Within r2SCAN-D4/SMD//B3LYP-D4, the oxidation of the Si–C bond in Si(OSiH3)3-CH3 (a cluster model of a low-k organosilicate dielectric) by aqueous H2SO5 (1 mol dm⁻³ preassociated etchant, 3 further water molecules treated explicitly, oxidation in more than one elementary step) (remark: this method missed its lab check; the change with temperature is unreliable) is found to have a per-bond log10 TST rate (rate in s⁻¹) for 1 M preassociated etchant at T = 80 °C of -6.7 and a per-bond log10 TST rate (rate in s⁻¹) for 1 M preassociated etchant at T = 130 °C of -5.6.